First-principles data

PdY (No. 63), J ∥ [100] on (001), single crystal, Fuchs-Sondheimer-type diffuse surfaces with p = 0; r2SCAN + a Boltzmann size-effect model (remark: not checked against measurements; its bulk resistivity comes from a calculation that missed its lab check); film resistivity ρ at t = 5 nm, T = 295 K: 22.4 micro-ohm cm; film resistivity ρ at t = 10 nm, T = 295 K: 18.9 micro-ohm cm; film resistivity ρ at t = 20 nm, T = 295 K: 17.0 micro-ohm cm
IrZr (No. 63), orientation-averaged, single crystal, diffuse surface scattering (p = 0); PBEsol + a Boltzmann size-effect model (remark: not checked against measurements; its bulk resistivity comes from a calculation that missed its lab check); film resistivity ρ at t = 5 nm, T = 295 K: 45.8 micro-ohm cm; film resistivity ρ at t = 10 nm, T = 295 K: 33.8 micro-ohm cm; film resistivity ρ at t = 20 nm, T = 295 K: 27.3 micro-ohm cm; film resistivity ρ at t = 50 nm, T = 295 K: 23.2 micro-ohm cm
PbTi2C (No. 194), (10-10) single crystal, in-plane transport perpendicular to [-12-10], fully diffuse surface scattering (p = 0); r2SCAN + a Boltzmann size-effect model (remark: not checked against measurements; its bulk resistivity comes from a calculation that missed its lab check); film resistivity ρ at t = 5 nm, T = 295 K: 86.6 micro-ohm cm; film resistivity ρ at t = 10 nm, T = 295 K: 72.8 micro-ohm cm; film resistivity ρ at t = 20 nm, T = 295 K: 64.9 micro-ohm cm
L10 PtZn (P4/mmm), averaged over orientations, single crystal with fully diffuse surfaces; r2SCAN + a Boltzmann size-effect model (remark: not checked against measurements; its bulk resistivity comes from a calculation that missed its lab check); film resistivity ρ at t = 5 nm, T = 295 K: 12.5 micro-ohm cm; film resistivity ρ at t = 10 nm, T = 295 K: 8.30 micro-ohm cm; film resistivity ρ at t = 20 nm, T = 295 K: 5.91 micro-ohm cm; film resistivity ρ at t = 50 nm, T = 295 K: 4.29 micro-ohm cm